Within DFT (r2SCAN), alpha-Zn2P2O7 [C2/c] is found to have a formation energy of -2.2 eV/atom. monoclinic Rb2 S6 U2 Zn1 [C2/m, no. 12] was studied in r2SCAN+rVV10, where its formation energy equals -1.5 eV/atom. Within r2SCAN+rVV10, triclinic C16H20N8O8Zn [P-1, no. 2] is found to have a formation energy of -0.4 eV/atom. Within DFT (r2SCAN), BaMg2Ru2O7 [I4/mmm] is found to have a formation energy of -2.1 eV/atom. orthorhombic Ni3 Sb2 [Ibam, no. 72] was studied in DFT (r2SCAN), where its formation energy equals -0.1 eV/atom. Within DFT (r2SCAN), ScHf2Ni9 [P4/mmm] is found to have a formation energy of -0.5 eV/atom. Within r2SCAN+rVV10, C10H6OS2 [P212121] is found to have a formation energy of 0.0 eV/atom. orthorhombic Fe10 Hf1 La1 [Pmmm, no. 47] was studied in DFT (r2SCAN), where its formation energy equals 0.1 eV/atom.